| crystal | space group | case | method | result |
|---|---|---|---|---|
| As2 Br1 I1 Zn4 | #82 | biaxial ε_∥ = +0.8%, (100) plane | MACE-MPA-0 (machine-learned potential) | energy relative to the unstrained structure 0.379 meV per atom; ⟨σ_∥⟩ (tension positive) 0.275 GPa |
| Al1 Cd1 In1 O4 | #74 | - | r²SCAN+D3(BJ) | computed E_g 2.09 eV |